compound, symmetry, case, theory, remark, result
gas-phase reaction Ga(CH₃)(NH₂)₂ + NH₃ → Ga(NH₂)₃ + CH₄, -, -, CCSD(T)//ωB97X-D3(BJ), "the same calculation in ωB97M-V missed its lab check on activation energies; its basis overbinds saddles with such heavy atoms, so the barrier is probably too low", "activation enthalpy at 298 K (from separated reactants, singlet path) 109.8 kJ/mol"
"Ga dangling bond (backed by three As) after F addition, near the HfO₂/GaAs(110) interface", -, "0.9 Å into the GaAs from interface 1, its upper (110) face against HfO₂", HISS, "one site in one model; the site was built around H, so may be tight; a lower structure may be missing; the passivant also bonds to other atoms; not checked against measurements", binding energy (positive if bound) relative to a free F atom (charge 0 before and after) 6.01 eV; binding energy (positive if bound) relative to a free F atom (Fermi level at the VBM of GaAs) 4.79 eV; binding energy (positive if bound) relative to a free F atom (Fermi level at mid-gap of GaAs) 5.60 eV; binding energy (positive if bound) relative to a free F atom (Fermi level at the CBM of GaAs) 5.75 eV
"hydroxylated anatase TiO2(001), with 4.7 terminal OH per nm²", -, "C atom (in C7H20NSi, which has no bond to the surface; bonded to 3 H and C; 2.3 Å above the adsorbate-free surface's top heavy atom) of reacted SiMe3(NEt2) (turned into C7H20NSi (with H from the slab, with no bond to the surface)), coverage 0.78 per nm²", PBEsol ΔSCF on r2SCAN+rVV10 geometries, "its lab check passed, but had no case like this; the real surface's full reconstruction is left out; other products may be lower", "core-level C 1s binding energy (from the vacuum level of the adsorbate-free surface, calibrated to one measured line) 290.71 eV"
bilayer of MoSiGeN4 (N-Ge-N-Mo-N-Si-N from the bottom) on MoSi2N4 in AbBcBbA BaAcAaB stacking, -, "sites labeled bottom to top, uppercase for anions and lowercase for cations, strained to the same lattice parameter", rev-vdW-DF2, not checked against measurements, interlayer spacing between the facing atomic planes 2.858 Å; electrostatic potential step (vacuum above minus below) 636.5 mV; interlayer shear mode of rigid layers 22.2 cm-1; interlayer breathing mode of rigid layers 32.5 cm-1
hydroxylated hexagonal La₂O₃(0001) (10.0 OH/nm²), -, "Ti atom (in C6H18N3Ti; bonded to 3 N, and to 2 O of the surface) of the adsorbed product of the step O-H* + Ti(NMe2)4 → O-Ti(NMe2)3* + HNMe2, adsorbed at an areal density of 0.83/nm²", HSE06 ΔSCF on r2SCAN+rVV10 geometries, "its lab check passed, but had no case like this; one of several forms of this termination; the surface is metastable, as it has a lower form; its calibration, in a metal, may not carry over; the product may have lower forms; a little less sure, as it converged slowly; less sure for a transition metal in a compound", "core-level Ti 2p3/2 binding energy (from the vacuum level of the adsorbate-free surface, calibrated to one measured line) 459.74 eV"
Sb-for-Si substitution at the commensurate tetragonal MoSi₂(110)/bcc Ta(110) interface, -, "one solute per 1.06 nm² of interface, lattice-matched at 3:7 surface cells with a 24.7° twist, mismatch strain of 1.4% and -3.1% taken up by Ta", DFT (PBEsol), "the same calculation in r2SCAN missed its lab check; an idealized interface, with no sites tried inside the Ta; the conductor would break within itself first", Rice-Wang change in the work of separation per solute atom (negative if embrittling) (solute on the Ta fracture surface) -1.92 eV
Ni₂Al₃, "P3̄m1, trigonal", "freestanding 0.2-nm-thick (112̄0)-oriented thin film, 1-atomic-layer slab", DFT (r2SCAN), not checked against measurements, excess energy over the bulk crystal (0 K) 1.512 eV/atom; excess energy per nominal surface area (0 K) 1.80 J/m²
"hydroxylated α-Al2O3(0001), with 15.3 bridging OH per nm²", -, "Ta atom (in a molecule with no bond to the surface; bonded to 5 N) of intact adsorbed Ta(NMe2)5, coverage 0.73 per nm²", HSE06 ΔSCF on r2SCAN+rVV10 geometries, "its lab check passed, but had no case like this; its calibration, in a metal, may not carry over; less sure for a transition metal in a compound", "core-level Ta 4f7/2 binding energy (from the vacuum level of the adsorbate-free surface, calibrated to one measured line) 28.68 eV"
amorphous InGaZnO4 with 6.9 OH per nm², -, "reaction OH* + H2S → SH* + H2O (surface group's replacement), 1.16 nm² cell", r2SCAN+rVV10, one patch of a glass that a learned potential made; other bonds change too, "highest occupied level of the slab (after the step, with any gaseous product gone, relative to vacuum) -6.36 eV; lowest unoccupied level of the slab (after the step, with any gaseous product gone, relative to vacuum) -4.17 eV; change in the cell's outward dipole (after the step, with any gaseous product gone, from the surface before the step) -0.12 e Å"
amorphous In-Ga-O with In:Ga = 1:1, -, "Ga atom (bonded to 4 O at 1.84 to 1.95 Å), defect-free quenched configuration #7", r2SCAN with semicore states, such values missed their lab check; a learned potential made the glass, quadrupole coupling C_Q of ⁷¹Ga 18.4 MHz
single vanadium atom on the (100) face of platinum, -, -, r2SCAN+rVV10, this method missed its lab check on barriers; functionals disagree on its spin, hopping diffusion barrier in the easiest direction 1.374 eV; barrier for exchange with a surface atom 0.359 eV
Rh, "Fm3̄m, cubic", "random substitution of rhodium by bromine, N_defects/N_sites = 2.9/100, static ions, directional average", LDA + Kubo-Greenwood on PBEsol geometries, -, residual resistivity 12.0 μΩ cm; residual resistivity per defect concentration 4.2 μΩ cm per % of sites
BaF2(111), -, "reaction Ba(HCOO)* + F* + HCOOH(g) → Ba(HCOO)2* + HF(g) at a top Ba atom (originally bonded to 7 F), 1.48 nm² cell", HSE06-D3(BJ)//r2SCAN+rVV10, not checked against measurements, reaction energy of the ligand's uptake 0.09 eV
clean GaN(101̄0) slab, -, "C atom (bonded to 3 H and C; one of 2 alike) of intact adsorbed acetylacetone (enol), adsorbed at an areal density of 1.01/nm²", r2SCAN ΔSCF on r2SCAN+rVV10 geometries, "not checked against measurements; at best metastable, as a reacted form is lower", "core-level C 1s binding-energy shift (relative to C bonded to 3 H and C in gaseous Hacac, a mean over 2 such atoms) -1.50 eV; initial-state part of the C 1s shift (relative to C bonded to 3 H and C in gaseous Hacac, a mean over 2 such atoms) 0.05 eV; final-state (screening) part of the C 1s shift (relative to C bonded to 3 H and C in gaseous Hacac, a mean over 2 such atoms) -1.55 eV"
F-43m GaP with [Si_Ga] = 1.5×10²¹ cm⁻³ (6.25% of Ga sites), -, "periodic dopants in the neutral charge state, lattice vectors of the r2SCAN-relaxed undoped host, spin-orbit effects omitted", DFT (r2SCAN), not checked against measurements, "band velocity relative to the undoped band's (corrected for the array's band folding, at the Fermi surface) 0.99; spectral weight kept by the unfolded band (at the Fermi surface) 90 %; share of the band on Si (at the Fermi surface) 6.4 %; share of the band on the replaced atom before doping (at the Fermi surface) 3.8 %"
the aqueous cleavage of the Si-O bond of Si(OSiH3)(OH)2-OH (a cluster model of SiO2) by HF with HCl, -, "3 further explicit waters, etchant at 1 mol/L, its parts already together, associative path", LC-ωPBE-D3(BJ)/SMD//B3LYP-D4, this method missed its lab check, "Gibbs energy of the reactant complex relative to the separated reactants (25 °C) 16.1 kJ/mol; Gibbs energy of the first transition state relative to the separated reactants (Si-F forms and 3 H transfers, 25 °C) 60.3 kJ/mol; Gibbs energy of the first intermediate relative to the separated reactants (adduct, 25 °C) 23.4 kJ/mol; Gibbs energy of the second intermediate relative to the separated reactants (adduct, 25 °C) 21.8 kJ/mol; Gibbs energy of the second transition state relative to the separated reactants (Si-O breaks, 25 °C) 28.1 kJ/mol; Gibbs energy of the product complex relative to the separated reactants (25 °C) -5.9 kJ/mol"